{"compound": "ZnTmCsSe₃", "space_group": "Cmcm", "system": "F_Se, Wyckoff position 8f (0, 0.38, 0.56)", "method": "r2SCAN+rVV10 with HSE06 band edges", "ZPL energy for hole capture by the -1 charge state [eV]": 1.97, "reorganisation energy λ for hole capture by a centre of charge -1 [eV]": 0.89, "mean phonon energy Eph for capture of a hole by the -1 charge state [meV]": 21, "lower-bound Huang-Rhys factor for capture of a hole by the defect with charge -1": 42.8, "crossing-point barrier for nonradiative multiphonon hole capture by the center in charge state -1 [eV]": 0.33, "PL peak position for radiative hole capture by the -1 charge state [eV]": 1.08}
{"compound": "ZrMn6Sn6", "space_group": "P6/mmm", "system": "(10-10) surface, ending in 2 Sn over 4 Mn and, on the other side, ending in ZrMn2Sn2 over 2 Sn", "method": "r2SCAN", "average surface formation energy [J m-2]": 1.00, "directionally averaged mean tensile surface stress f [N/m]": 0.9}
{"compound": "c-In₂O₃", "system": "Mo_In-Si_In complex", "method": "r2SCAN", "pairing energy for Mo_In••• + Si_In• → (Mo_In-Si_In)•••• (isolated defects minus complex) [eV]": -0.39, "pairing energy for Mo_In•• + Si_In• → (Mo_In-Si_In)••• (isolated defects minus complex) [eV]": -0.14, "pairing energy for Mo_In• + Si_In• → (Mo_In-Si_In)•• (isolated defects minus complex) [eV]": -0.10}
{"compound": "GaInZn₄O₇ (101̄0)", "space_group": "P6₃/mmc", "system": "top layer Zn₂GaO₄, then Zn₄In₂O₆", "method": "r2SCAN", "offset of occupied surface levels above the VB edge [eV]": 0.62, "tensile surface stress τ averaged over in-plane directions [N/m]": 0.2}
{"compound": "ordered VW₀.₂₅Mo₀.₇₅ (011)", "space_group": "Pmmm", "system": "top layer VMo, then VW", "method": "r2SCAN", "E_vac − EF [eV]": 3.87}
{"compound": "Zn₄O₉As₂", "space_group": "P2₁/c", "system": "Zn_As, site multiplicity 4, Wyckoff letter e, coordinates 0.34 0.5 0.73", "method": "HSE06", "(-2/-3) charge transition level above the VBM [eV]": 1.93, "(-2/-3) charge transition level below the CBM [eV]": 1.88}
{"compound": "1T-ZrSe₂", "space_group": "P3̄m1", "system": "Mn_Zr", "method": "r2SCAN+rVV10 with HSE06 band edges", "ZPL energy for hole capture by the -1 charge state [eV]": 0.50, "reorganisation energy λ for hole capture by a centre of charge -1 [eV]": 0.35, "mean phonon energy Eph for capture of a hole by the -1 charge state [meV]": 18, "lower-bound Huang-Rhys factor for capture of a hole by the defect with charge -1": 19.0, "crossing-point barrier for nonradiative multiphonon hole capture by the center in charge state -1 [eV]": 0.02}
{"compound": "ordered Mg₀.₅Cd₀.₂₅Zn₀.₂₅O", "space_group": "I4̄2m", "system": "F_O, growth conditions giving the lowest defect formation energy", "method": "r2SCAN with HSE06 band edges", "energy of formation for net charge +1 with the electron chemical potential at the VBM [eV]": -1.77, "energy of formation for net charge 0 with the electron chemical potential at the VBM [eV]": 1.15}